Computed values

Task: estimate the PBE0-D3(BJ)//ωB97X-D3(BJ) result for the gas-phase dissociative ionization e⁻ + LaMe2(OH) → LaMe2⁺ + OH + 2 e⁻ (remark: not checked against measurements).
Answer: thermochemical threshold energy at 0 K 10.32 eV

Q: What does PBE0-D3(BJ)//ωB97X-D3(BJ) give for the electron-induced cleavage of a free MnCl(CO)<sub>4</sub> molecule into neutral MnCl(CO)<sub>3</sub>, the CO⁺ fragment ion and 2 outgoing electrons (remark: not checked against measurements)?
A: The thermochemical threshold energy at 0 K is 15.03 eV.

Task: estimate the CCSD(T)//ωB97X-D3(BJ) result for the gas-phase dissociative electron attachment e⁻ + B(vinyl)3 → B(vinyl)2⁻ + C2H3 (remark: not checked against measurements).
Answer: thermochemical threshold energy at 0 K 4.20 eV

Task: estimate the r2SCAN-D4//ωB97X-D3(BJ) result for the gas-phase dissociative electron attachment e⁻ + Ag(OH) → Ag⁻ + OH (remark: not checked against measurements).
Answer: thermochemical threshold energy at 0 K 1.10 eV

Task: estimate the r2SCAN-D4//ωB97X-D3(BJ) result for the gas-phase dissociative ionization e⁻ + Co(C2Me2)(CO)(NO) → Co(C2Me2)(CO) + NO⁺ + 2 e⁻ (C2Me2: 2-butyne) (remark: not checked against measurements).
Answer: thermochemical threshold energy at 0 K 12.29 eV

Task: estimate the PBE0-D3(BJ)//ωB97X-D3(BJ) result for the Mn(OAc)⁺ + OAc⁻ channel in the electron-impact ion-pair dissociation of gas-phase Mn(OAc)<sub>2</sub> (remark: not checked against measurements).
Answer: thermochemical threshold energy at 0 K 8.64 eV

Task: estimate the B2GP-PLYP-D3(BJ)//ωB97X-D3(BJ) result for the gas-phase dissociative ionization e⁻ + Si(NEt2)(OMe)3 → Si(OMe)3⁺ + NEt2 + 2 e⁻ (remark: not checked against measurements).
Answer: thermochemical threshold energy at 0 K 10.32 eV

Q: What does r2SCAN-D4//ωB97X-D3(BJ) give for the gas-phase ion-pair formation e⁻ + Ga(dmae) → Ga⁺ + dmae⁻ + e⁻ (dmae: 2-dimethylaminoethoxo) (remark: not checked against measurements)?
A: The thermochemical threshold energy at 0 K is 8.82 eV.